Simulation summary

FeAs2O in Pmc21, neutral O vacancy (V(O)), vs. pure elements, 32 atoms/cell by r2SCAN+rVV10 → E_form 3.6 eV
Si3CGe2 in P3m1, (11-20) surface, 7.3 Å film by r2SCAN → mean NN distance 2.125 Å, height difference between the highest and lowest nuclei in the film 6.683 Å, separation of the closest pair of atoms 1.812 Å
ordered In0.2Ga0.8Sb in Imm2 by r2SCAN → median of the optical transition energies 3.151 eV
Ca2MgTe2S in Immm by PBEsol (remark: doubtful) → conduction-band effective mass 0.42 m0
Sc5ZrIn4 in P4/mmm, (110) surface, 7.0 Å film by HSE12s → mean density of states in a window of roughly ±0.2 eV centred on E_F 0.770 states/eV per atom
In5GaP4Sb2 in Cm by MS-PBEl → calculated occupied-unoccupied gap 0.000 eV
ordered CdS0.75Te0.25 in R3m by HSE06 → lattice parameter along the a axis 4.275 Å, length of lattice vector c 42.06 Å, density 5.040 g/cm3, mean NN distance 2.577 Å, separation of the closest pair of atoms 2.533 Å
RbCN5O2 in P1, P-on-N substitution (P(N)) (site 4 of 5), 1 out of 20 by r2SCAN+rVV10 → substitutional energy -4.5 eV